CuLiH2 (R-3m), C2/m starting geometry / optB88-vdW / mean electron mass: 0.17 electron masses
SnCdO2 (P4mm), with the lattice vectors of MgSnO2 / PBE+D3(BJ) / mean electron mass: 0.33 electron masses
Li2TaNbO6 (R3), at 7.5 GPa / rev-vdW-DF2 (remark: doubtful) / mean electron mass: 3.28 electron masses
Mo3WS8 (Imm2), [100] axis strained uniaxially by -0.75% / GFN1-xTB (tight binding) / mean electron mass: 0.87 electron masses
Ti2BiKO6 (Fm-3m) / GGA-PBE / mean electron mass: 0.29 electron masses
TiSnPb2O6 (Pmm2) / GGA-PBE / mean electron mass: 0.81 electron masses
KLaTi2O6 (Amm2), on the lattice of KLaHf2O6 / GGA-PBE / mean electron mass: 1.94 electron masses
Rb2GeSe3 (C2/m) / DFT-LDA / mean electron mass: 0.88 electron masses